First-principles data

- perovskite barium zirconium sulfide (001), slab thickness = 13.9 Å: HSE06@PBE ionization energy 6.4 eV
- Sr2MgB2S6 (100) in #12, slab thickness = 9.7 Å: DFT-PBE ionization energy 4.0 eV
- Hg3S2Se (010) in #8, slab thickness = 19.0 Å: DFT-PBEsol ionization energy 5.4 eV
- GaAl3N3P in P3m1, (11-20) surface, 8.2 Å film: DFT-PBEsol ionization energy 4.6 eV
- anti-CdCl2-type caesium oxide (11-20), slab thickness = 8.2 Å: optB88-vdW ionization energy 2.4 eV
- silicon-III (001), 10.0-Å-thick slab passivated with hydrogen: DFT-r2SCAN ionization energy 4.4 eV
- ZB indium(III) phosphide (110), slab thickness = 16.6 Å: DFT (LDA) ionization energy 5.3 eV; vs measured: ionisation energy 5.69 eV (zincblende, (110) face, 300 K, photoemission)
- SrZn2N2 in P-3m1, (11-20) surface, 5.4 Å film: PBE+D3 ionization energy 3.3 eV
- InGaS2 in #160, free-standing 2D crystal, 4-layer-thick film: PBE+D3(BJ) (remark: doubtful) ionization energy 5.1 eV
- zinc-blende SiGe (110) in #216, 6.0-Å-thick slab passivated with hydrogen: SCAN ionization energy 5.0 eV
- Ag2Cu3Cl4Br (11-20) in #160, slab thickness = 5.9 Å: DFT-PBE ionization energy 5.5 eV
- HfSeTe, free-standing 2D crystal: DFT-HSE06 (remark: doubtful) ionization energy 5.0 eV
- thallium indium disulfide-II (11-20) in #166, slab thickness = 7.7 Å: DFT-PBEsol ionization energy 5.5 eV
- GaAlO3 (0001) in #148, slab thickness = 8.8 Å: DFT-PBE ionization energy 6.6 eV
- BiSbTe3, free-standing 2D crystal: PBEsol+D3 ionization energy 5.2 eV
- Zn5S2Te3 (11-20) in #160, slab thickness = 4.1 Å: DFT-r2SCAN ionization energy 5.9 eV
- Na3Cl2Br in I4/mmm, (110) surface, 5.7 Å film: r2SCAN+D3(BJ) ionization energy 7.0 eV
- CsCl-type CsI in Pm-3m, (110) surface, 15.9 Å film: DFT-PBEsol ionization energy 5.0 eV; vs measured: CsI (Pm-3m): ionisation energy 6.45 eV (photoelectric threshold)
- theta-Al2O3 in C2/m, (001) surface, 21.9 Å film: PBE+D3 ionization energy 6.6 eV
- ferroelectric lithium tantalate (11-20), slab thickness = 10.4 Å: DFT-HSE06 ionization energy 7.9 eV
- rock-salt magnesium selenide (001), slab thickness = 8.2 Å: SCAN ionization energy 5.6 eV
- GaSbSe2Te in #160, free-standing 2D crystal, 1-layer slab: PBE+D3 (remark: doubtful) ionization energy 5.4 eV
- Ga3Al2As4Sb (010) in #44, slab thickness = 8.3 Å: DFT-PBE ionization energy 4.8 eV
- H2CrO2 in #36, free-standing 2D crystal, 2-layer-thick film: LDA+U (remark: not the ground state) ionization energy 3.5 eV
- 3R-LaCuO2 (11-20), slab thickness = 3.8 Å: DFT-PBE ionization energy 4.1 eV
- ZrSn2S6 in #12, free-standing 2D crystal, 1-layer slab: HSE06@PBE ionization energy 7.2 eV
- TiGeO4 (010) in #65, slab thickness = 6.4 Å: PBE0 ionization energy 9.5 eV
- WMoS4 in #51, free-standing 2D crystal, 1-layer slab: DFT (LDA) ionization energy 6.1 eV
- AlBN2 (010) in #8, slab thickness = 6.8 Å: DFT-PBEsol ionization energy 4.7 eV
- HfZrO4 in I41/a, (110) surface, 3.6 Å film: DFT-r2SCAN ionization energy 6.4 eV
- B1 lithium chloride (001), slab thickness = 7.6 Å: HSEsol ionization energy 8.0 eV
- Cd6Te5Se in P31m, (10-10) surface, 6.9 Å film: SCAN ionization energy 5.8 eV